Compound & Case & Functional & Remark & Core-level Ti 2p3/2 binding energy (from the vacuum level of the adsorbate-free surface, calibrated to one measured line) [eV] \\
\hline
bare r-TiO₂(110) (rutile phase) & surface Ti atom (bonded to 5 O, and to O of the adsorbate; 1.2 Å below the adsorbate-free surface's top heavy atom; one of 2 alike) beside reacted acetylacetone (enol) (split into C5H7O2 (on Ti) and H (on O)), coverage 0.87 per nm² & PBEsol ΔSCF on r²SCAN+rVV10 geometries & its calibration, in a metal, may not carry over; other products may be lower; less sure, as electrons probably drifted into a level that the hole pulls down; less sure for a transition metal in a compound & 463.47 \\